Calculated properties

With PBEsol+DMFT, we obtain for CuCoRuTi<sub>3</sub> (space group I4/mmm) (+1.5% isotropic strain within the (001) plane) a highest long-lived on-site d-electron moment in the paramagnetic (PM) phase of 0.563 μB, a max. instantaneous d moment of 1.636 μB and a mass enhancement factor of 1.483.
With PBEsol, we obtain for Fe<sub>8</sub>Nb<sub>3</sub>Ta (space group R3m) (NSP calculation) a calculated electronic band gap of 0.00 eV.
Calculations on Ag<sub>2</sub>Co<sub>3</sub>Ta<sub>2</sub> (space group R3m) with PBEsol yield a DOS near E<sub>F</sub> (about ±0.2 eV) of 1.127 states/eV per atom, an electron spin polarization in an energy window around E<sub>F</sub> of -35.74 % and a highest spin moment of any atom of 1.806 μB.
With r²SCAN, we obtain for Al<sub>6</sub>Ni<sub>4</sub>RuIr (space group I4mm) a volume of 12.3 Å³/atom.
With PBEsol, we obtain for Ni<sub>5</sub>Pt<sub>3</sub> (space group R3m) (magnetic ordering: ferromagnetic) a net spin moment of 0.51 μB per atom.
With r²SCAN, we obtain for Hg2Cd4SeSTe4 (space group C222) a ΔH<sub>f</sub> of -0.49 eV per atom.
Calculations on C<sub>2</sub>Si<sub>3</sub> (space group Imma) with HSE06 yield a DOS near E<sub>F</sub> (about ±0.2 eV) of 0.116 states/eV per atom.
With LDA (VWN), we obtain for β-vanadium pentoxide (space group P2<sub>1</sub>/m) (+2% isotropic strain within the (001) plane) a directional harmonic mean hole mass ⟨1/m<sub>h</sub>*⟩⁻¹ of 2.145 m₀.
With DD-RSH-CAM, we obtain for C12H12S4 (space group P21/c) (at 3 GPa) a calculated E<sub>g</sub> (direct) of 2.767 eV.
With r²SCAN+D3(BJ), we obtain for ZnPt<sub>2</sub>CaGe (space group P4/nmm) a DOS near E<sub>F</sub> (about ±0.2 eV) of 0.455 states/eV per atom.
With rMS-RPBEl, we obtain for InNi<sub>2</sub>Pt (space group I-4m2) a DOS near E<sub>F</sub> (about ±0.2 eV) of 1.328 states/eV per atom and a mean Fermi velocity ⟨v<sub>F</sub>⟩ of 2.287 10⁵ m/s.
Calculations on SrGe2I6 (space group C2/m) with mBEEF (remark: doubtful) yield a directional harmonic mean hole mass ⟨1/m<sub>h</sub>*⟩⁻¹ of 1.324 m₀.